[r2SCAN] H-passivated Si(111) (one H per top-layer Si), recoil ejection of SiH from the surface, kick 25° from the outward normal at a random open azimuth to the group SiH as a whole, which has 3 Si-Si bonds to the surface and whose Si lies 1.50 Å below the highest atom, 1.15 nm² cell at 0 K: mean length of its Si-Si bonds to the surface (before the kick) = 2.35 Å, Si-H bond length within the group (before the kick) = 1.50 Å, total Bader charge of the group (before the kick) = 0.05 e